Computed values

Compound	Case	Method	Remark	Initial-state indium 1s core-electron binding energy minus its mean value in the film without defects [eV]	Initial-state In 1s core-level shift (CLS) from the same atom's binding energy in the pristine structure [eV]
low-density a-InGaZnO4 model with ρ = 5.24 g·cm⁻³	In atom (bonded to 5 O; 3.57 Å from the defect) at an O vacancy with one H 2.4 Å away (charge -1; as H on metal; the missing O was bonded to 1 Ga and 2 Zn; the metals nearest to the vacant site are Zn at 1.5 Å, Ga at 1.6 Å, Zn at 1.6 Å, Zn at 3.5 Å and Ga at 3.6 Å)	r2SCAN	not checked against measurements; a learned potential made the glass; metals trap two of the electrons, and in HSE06 such forms are almost never as stable as charge +1; without the cell's charged background, about 0.2 eV higher per unit of positive charge; with the core hole its sign may differ	-0.65	-0.09
In-Ga-Zn oxide (amorphous, 2:3:1 metal atomic ratio)	In atom (bonded to 6 O; 3.83 Å from the defect) at interstitial H (charge -1; as a hydroxyl; nearest metals Ga at 2.3 Å, Ga at 2.3 Å, Ga at 2.7 Å, In at 2.8 Å and In at 2.9 Å)	r2SCAN	not checked against measurements; a learned potential made the glass; metals trap two of the electrons, and in HSE06 such forms are almost never as stable as charge +1; without the cell's charged background, about 0.2 eV higher per unit of positive charge; with the core hole its sign may differ	0.44	-0.05
a-InZnO (In:Zn = 1:1)	In atom (bonded to 6 O; 3.30 Å from the defect) at an O vacancy holding two H (charge +2; as one H on metal and a hydroxyl; the missing O was bonded to 3 In; nearest metals In at 1.9 Å, In at 2.3 Å, In at 2.7 Å, Zn at 3.3 Å and Zn at 3.4 Å)	r2SCAN	not checked against measurements; a learned potential made the glass; includes a lasting rearrangement of the glass; without the cell's charged background, about 0.2 eV higher per unit of positive charge; with the core hole its sign may differ	-0.07	0.27
a-InGaO (In:Ga = 1:5)	In atom (bonded to 5 O; to 6 O without the defect; 2.50 Å from the defect) at an O vacancy holding one H (charge +1; as H on metal; the missing O was bonded to 1 In and 2 Ga; nearest metals Ga at 1.6 Å, Ga at 2.0 Å, In at 2.5 Å, Ga at 3.3 Å and Ga at 3.6 Å)	r2SCAN	not checked against measurements; a learned potential made the glass; without the cell's charged background, about 0.2 eV higher per unit of positive charge; with the core hole its sign may differ	0.21	0.34
a-InGaO (In:Ga = 1:2)	In atom (bonded to 6 O; 3.95 Å from the defect) at interstitial H (charge +1; as a hydroxyl; nearest metals Ga at 2.4 Å, Ga at 2.5 Å, In at 3.0 Å, Ga at 3.2 Å and Ga at 3.3 Å)	r2SCAN	not checked against measurements; a learned potential made the glass; includes a lasting rearrangement of the glass; without the cell's charged background, about 0.2 eV higher per unit of positive charge; with the core hole its sign may differ	-0.59	-0.05
In-Ga-Zn oxide (amorphous, 10:1:1 metal atomic ratio)	In atom (bonded to 5 O; 3.40 Å from the defect) at an O vacancy with one H 2.6 Å away (charge -1; as H on metal; the missing O was bonded to 3 In; the metals nearest to the vacant site are In at 1.9 Å, In at 2.2 Å, In at 2.3 Å, In at 2.9 Å and Zn at 3.2 Å)	r2SCAN	not checked against measurements; a learned potential made the glass; it may ionize in a larger cell; metals trap two of the electrons, and in HSE06 such forms are almost never as stable as charge +1; without the cell's charged background, about 0.2 eV higher per unit of positive charge; with the core hole its sign may differ	0.22	0.09
a-In2O3	In atom (bonded to 4 O; to 5 O without the defect; 2.49 Å from the defect) at an O vacancy with one H 2.5 Å away (charge -1; as H on metal; the missing O was bonded to 3 In; the metals nearest to the vacant site are In at 1.7 Å, In at 2.0 Å, In at 2.5 Å, In at 3.3 Å and In at 4.0 Å)	r2SCAN	not checked against measurements; a learned potential made the glass; it may ionize in a larger cell; metals trap two of the electrons, and in HSE06 such forms are almost never as stable as charge +1; without the cell's charged background, about 0.2 eV higher per unit of positive charge; with the core hole its sign may differ	0.27	0.54
amorphous In-Zn oxide (In:Zn = 5:1)	In atom (bonded to 6 O; 3.87 Å from the defect) at an O vacancy (charge +2; the missing O was bonded to 3 In; nearest metals In at 1.9 Å, In at 2.0 Å, In at 2.2 Å, In at 3.7 Å and In at 3.9 Å)	r2SCAN	not checked against measurements; a learned potential made the glass; without the cell's charged background, about 0.2 eV higher per unit of positive charge; with the core hole its sign may differ	-0.15	-0.16
In-Ga-Zn oxide (amorphous, 1:1:2 metal atomic ratio)	In atom (bonded to 6 O; 2.82 Å from the defect) at interstitial H (charge -1; as a hydroxyl; nearest metals Ga at 2.3 Å, Ga at 2.4 Å, In at 2.8 Å, In at 2.8 Å and Zn at 2.9 Å)	r2SCAN	not checked against measurements; a learned potential made the glass; it may ionize in a larger cell; metals trap two of the electrons, and in HSE06 such forms are almost never as stable as charge +1; includes a lasting rearrangement of the glass; without the cell's charged background, about 0.2 eV higher per unit of positive charge; with the core hole its sign may differ	-0.07	0.06
In-Ga-Zn oxide (amorphous, 3:2:1 metal atomic ratio)	In atom (bonded to 6 O; 3.93 Å from the defect) at interstitial H (charge -1; as a hydroxyl; nearest metals Ga at 2.4 Å, Ga at 2.5 Å, Zn at 2.5 Å, In at 2.7 Å and In at 2.7 Å)	r2SCAN	not checked against measurements; a learned potential made the glass; it may ionize in a larger cell; metals trap two of the electrons, and in HSE06 such forms are almost never as stable as charge +1; without the cell's charged background, about 0.2 eV higher per unit of positive charge; with the core hole its sign may differ	0.23	-0.10
a-InZnO (In:Zn = 1:5)	In atom (bonded to 5 O; 2.84 Å from the defect) at an O vacancy holding one H (charge +1; as H on metal; the missing O was bonded to 2 In and 2 Zn; nearest metals Zn at 2.0 Å, In at 2.2 Å, Zn at 2.3 Å, In at 2.4 Å and In at 2.8 Å)	r2SCAN	not checked against measurements; a learned potential made the glass; without the cell's charged background, about 0.2 eV higher per unit of positive charge; with the core hole its sign may differ	0.29	0.15
In-Ga-Zn oxide (amorphous, 2:1:3 metal atomic ratio)	In atom (neighbours O at 2.06, 2.09, 2.12, 2.19 and 2.44 Å; nearest metal Ga at 3.40 Å; 2.34 Å from the defect) at an O vacancy (charge +2; the missing O was bonded to 2 In and 2 Zn; nearest metals In at 2.3 Å, In at 2.6 Å, Zn at 2.7 Å, Zn at 3.0 Å and Zn at 3.1 Å)	r2SCAN	not checked against measurements; a learned potential made the glass; without the cell's charged background, about 0.2 eV higher per unit of positive charge; with the core hole its sign may differ	0.38	0.69
amorphous In-Ga-Zn oxide (In:Ga:Zn = 4:1:1)	In atom (bonded to 6 O; 2.99 Å from the defect) at interstitial H (charge -1; as H on metal; nearest metals Zn at 1.6 Å, In at 2.4 Å, Ga at 2.9 Å, In at 3.0 Å and In at 3.0 Å)	r2SCAN	not checked against measurements; a learned potential made the glass; usually not the lowest form at this charge; without the cell's charged background, about 0.2 eV higher per unit of positive charge; with the core hole its sign may differ	-0.13	0.02
a-InZnO (In:Zn = 2:1)	In atom (bonded to 5 O; 2.53 Å from the defect) at an O vacancy (charge +2; the missing O was bonded to 3 In; nearest metals In at 2.1 Å, In at 2.5 Å, In at 2.8 Å, Zn at 3.0 Å and Zn at 3.3 Å)	r2SCAN	not checked against measurements; a learned potential made the glass; includes a lasting rearrangement of the glass; without the cell's charged background, about 0.2 eV higher per unit of positive charge; with the core hole its sign may differ	0.20	0.05
In-Ga-Zn oxide (amorphous, 4:2:3 metal atomic ratio)	In atom (bonded to 5 O; 3.47 Å from the defect) at an O vacancy (charge +2; the missing O was bonded to 1 In, 1 Ga and 1 Zn; nearest metals In at 2.3 Å, Zn at 2.7 Å, Zn at 2.7 Å, Ga at 3.2 Å and Ga at 3.4 Å)	r2SCAN	not checked against measurements; a learned potential made the glass; includes a lasting rearrangement of the glass; without the cell's charged background, about 0.2 eV higher per unit of positive charge; with the core hole its sign may differ	0.15	-0.04
a-InGaO (In:Ga = 1:1)	In atom (bonded to 5 O; 3.81 Å from the defect) at an O vacancy (charge +2; the missing O was bonded to 3 Ga; nearest metals Ga at 2.2 Å, Ga at 2.2 Å, Ga at 2.8 Å, Ga at 2.9 Å and Ga at 3.5 Å)	r2SCAN	not checked against measurements; a learned potential made the glass; without the cell's charged background, about 0.2 eV higher per unit of positive charge; with the core hole its sign may differ	0.57	-0.08